Calculated properties

formula & symmetry & case & method & remark & result \\
\hline
the gas-phase dissociative electron attachment e⁻ + Se(NEtMe)2 → Se(NEtMe) + NEtMe⁻ & - & - & CCSD(T)//ωB97X-D3(BJ) & not checked against measurements & 0 K thermochemical threshold energy 1.24 eV \\
4H-carborundum & - & pair made of a F interstitial and a B atom occupying a C lattice site ($\mathrm{F_{i}}$–$\mathrm{B_{C}}$), 4H polytype, charge -1, spin 1/2, on the quasi-cubic site of C, about Cs symmetry, nucleus: Si with 3 C at 1.88 to 1.90 Å and 1 B at 1.91 Å, 1.91 Å from the atom with the most spin & HSE06 & this charge is never the stable one; the isotropic part lacks core polarization & smallest-magnitude principal value of the ²⁹Si hyperfine tensor -19.8 MHz; intermediate-magnitude principal value of the ²⁹Si hyperfine tensor -20.5 MHz; largest-magnitude principal component of A(²⁹Si) -52.1 MHz \\
H/Si(100)-(2×1) at 1 ML coverage (one H on each dimerized Si) & - & band of the bend of SiH bonded to three Si (6 modes per cell) at the reacting site before the step Si-H* + Hf(NEt2)4 → Si-Hf(NEt2)3* + HNEt2, cell area 1.2 nm² & PBEsol & not checked against measurements; rough, from few k-points & IR intensity per cell summed over both in-plane directions 1700 km/mol \\
monoclinic (P21/c) ZrO2 with Sc on 12.5% of the cation sites and compensating vacancies on 3.12% of the O sites & - & clamped to the polar phase's (001) plane at +2% biaxial strain, in its own lowest orientation, one quasi-random Zr28Sc4O62 cell & HSE06 on r²SCAN+rVV10 geometries & not checked against measurements & calculated energy band gap (counting any defect levels) 4.92 eV \\
hydroxylated MgO(111) surface (13.1 bridging OH per nm²) after adsorption of 4.4 HCl per nm² & - & 0.92 nm² surface cell & RPBE//r²SCAN+rVV10 & a rebuilt layer, which a real surface needn't reach & shift of the vacuum level from the unmodified surface, relative to the potential deep in the slab 3.31 eV \\
phosphorus on the silicon site near the SiO$_2$/Si$_3$N$_4$ interface & - & d = 0.9 Å from interface 2 into a-SiO$_2$, first shell 1 N / 3 O & TASK & one site in one model; the same calculation in HSE06 missed its lab check & defect level (+1/-1) above E$_V$ of a-Si$_3$N$_4$ 2.00 eV \\
NH2 adsorbed on hydroxylated α-Al2O3(0001), with 5.1 terminal OH and 5.1 bridging OH per nm² & - & coverage 0.73 per nm², intact & RPBE-D3//r²SCAN+rVV10 & not checked against measurements; at best metastable, as a reacted form is lower in r2SCAN+rVV10; a bond of the surface opens & electronic adsorption energy ΔE$_{ads}$, exothermic negative -0.90 eV \\
first-order saddle point along the gas-phase oxidative-addition pathway from IrH(CO)$_3$ + HI to IrH$_2$I(CO)$_3$ & - & via the spin-singlet route & ωB97X-D3(BJ) & - & breaking I–H bond length 1.71 Å; Mayer bond index of the breaking I···H bond 0.78; length of the forming Ir–I bond 3.28 Å; BO_Mayer(Ir–I) of the forming bond 0.18; length of the forming Ir–H bond 1.83 Å; BO_Mayer(Ir–H) of the forming bond 0.23 \\
gaseous Hf(CH3N(CH3)NH)(N(CH3)2)3 & - & - & ωB97X-D3(BJ) & - & magnitude of the dipole moment 2.32 D \\
CH$_3$CH$_2$OH* dissociation to CH$_3$CH$_2$O* and H* on the Ir(111) surface with 1.9 preadsorbed EtCp ligands per nm² & - & surface cell area 1.61 nm² & optB88-vdW//rev-vdW-DF2 & the same calculation in rev-vdW-DF2 missed its lab check on clean surfaces' barriers; it binds differently on the clean surface; the clean surface's cell may differ in width & change in transition-state energy from the clean surface, with both energies relative to the gas 0.03 eV \\
clean Ru(0001) surface & - & band of the antisymmetric Mo-Cl stretch of Cl bonded to Mo and Ru (one mode per cell) at the reacting site after the step MoCl3* → MoCl2* + Cl* (earlier: MoCl5 dissociates at its bond to Cl, then the fragment gives Cl to the face), cell area 1.0 nm² & r²SCAN+rVV10 & not checked against measurements; other bonds also changed, which the equation doesn't show; the product may have lower forms & I$_{IR}$ per cell (E ⊥ surface) 0.1 km/mol \\
MoSi2 & I4/mmm & Fe migration by the vacancy mechanism, on Mo's site, paired with a vacancy of Mo & optB86b-vdW on r²SCAN geometries & not checked against measurements; may not be converged with the cell's size & vacancy–solute binding energy, positive for attraction 0.09 eV \\